{"compound": "monoclinic Zr2Ni6Rh", "space_group": "C2/m", "method": "r²SCAN", "avg. Bader vol. (Zr) [Å3]": 13.1, "avg. Bader vol. (Ni) [Å3]": 12.7, "avg. Bader vol. (Rh) [Å3]": 16.2}
{"compound": "trigonal La2Al7", "space_group": "P-3m1", "method": "r²SCAN", "avg. Bader vol. (La) [Å3]": 23.4, "avg. Bader vol. (Al) [Å3]": 20.6}
{"compound": "Sr2SeBr2F", "space_group": "Ibam", "method": "r2SCAN+rVV10", "avg. Bader vol. (Sr) [Å3]": 18.1, "avg. Bader vol. (Se) [Å3]": 36.0, "avg. Bader vol. (Br) [Å3]": 36.4, "avg. Bader vol. (F) [Å3]": 14.3}
{"compound": "rhombohedral Sc4CoPd2", "space_group": "R-3m", "method": "r²SCAN", "avg. Bader vol. (Sc) [Å3]": 12.2, "avg. Bader vol. (Co) [Å3]": 20.4, "avg. Bader vol. (Pd) [Å3]": 32.5}
{"compound": "cubic MgZrNiIr", "space_group": "F-43m", "method": "r²SCAN", "avg. Bader vol. (Mg) [Å3]": 5.2, "avg. Bader vol. (Zr) [Å3]": 13.0, "avg. Bader vol. (Ni) [Å3]": 17.3, "avg. Bader vol. (Ir) [Å3]": 27.6}
{"compound": "cubic LaScF6", "space_group": "Fm-3m", "method": "r²SCAN", "avg. Bader vol. (La) [Å3]": 19.7, "avg. Bader vol. (Sc) [Å3]": 8.2, "avg. Bader vol. (F) [Å3]": 17.9}
{"compound": "monoclinic BaFe2F8", "space_group": "C2", "method": "r2SCAN+U", "avg. Bader vol. (Ba) [Å3]": 24.0, "avg. Bader vol. (Fe) [Å3]": 7.2, "avg. Bader vol. (F) [Å3]": 14.1}
{"compound": "monoclinic MnHfO4", "space_group": "P2/c", "method": "r2SCAN+U", "avg. Bader vol. (Mn) [Å3]": 6.7, "avg. Bader vol. (Hf) [Å3]": 9.8, "avg. Bader vol. (O) [Å3]": 11.3}